| crystal | symmetry | case | theory | remark | result |
|---|---|---|---|---|---|
| Ca4Bi2O | Pnma | elements: metals | DFT (r2SCAN) | another defect is cheaper | energy of the cheapest swap of two unlike atoms 7.58 eV |
| Os7Zr4Ge6 | Im-3m | (111) surface | RPBE | on (111), nearest to Os | barrier to splitting gaseous N2 in RPBE 0.81 eV; transition-state energy for splitting N2 in RPBE 0.81 eV |
| RuP | Pnma | - | DFT (r2SCAN) | - | formation energy -0.63 eV/atom |
| V2PtMgO8 | C2/m | - | r2SCAN+U | - | net magnetic moment 0.00 μB/atom |
| RhY4Se3 | Cmcm | (110) surface | RPBE | - | adsorption energy of N by RPBE -0.98 eV |
| ZnCu23As7PoS32 | P1 | - | r2SCANh | - | volume 18.5 Å³/atom |
| Sc5Te4Se4 | P1 | - | r2SCAN+rVV10 | - | net magnetic moment 0.00 μB/atom |
| BiCuP2Se6 | P-31c | - | HSE06+D3 | - | net magnetic moment 0.00 μB/atom |
| GaEu3O | Imma | (121) surface | RPBE | - | adsorption energy of N by RPBE -0.83 eV |
| BaAu | Cmcm | - | DFT (r2SCAN) | - | density 8.23 g/cm³; energy above competing phases -28 meV/atom; cohesive energy 3.50 eV/atom; states at Fermi level 0.74 per eV per atom |
| Mn2Hf | P6_3/mmc | - | DFT (r2SCAN) | - | shear modulus 91 GPa; Young's modulus 205 GPa |
| Y2SiO4Te | Pbcm | - | DFT (r2SCAN) | - | net magnetic moment 0.00 μB/atom |